[rev-vdW-DF2] surface reaction HCOOH(ads) → HCOO(ads) + H(ads) on Ru(10-15) precovered with 1.8 ethylcyclopentadienyl groups per nm², 1.69 nm² cell (remark: this method missed its lab check on clean surfaces' barriers; any barrier to entering the layer is left out): ETS relative to the gas-phase reactant = -0.85 eV
[RPBE//rev-vdW-DF2] reaction Rh(MeCp)(chd)* → Rh(MeCp)* + chd* on Rh(111) precovered with 7.6 CO per nm², 1.57 nm² cell, chd: 1,3-cyclohexadiene (remark: the barrier may be too high, as the path starts above the reactants' lowest state; any barrier to entering the layer is left out): ETS relative to the gas-phase reactant = 2.38 eV